| formula | space group | theory | volume [Å^3/atom] |
|---|---|---|---|
| Pb3SnS2Se2 | C2/m | DFT (PBEsol) | 26.5 |
| Hf2PdH2 | I4/mmm | PET-MAD-S 1.6 (machine-learned potential) | 12.4 |
| CdCu2O3 | Pmmn | SevenNet-0 (machine-learned potential) | 12.6 |
| Mg3Zn5O8 | Pm | SevenNet-l3i5 (machine-learned potential) | 12.3 |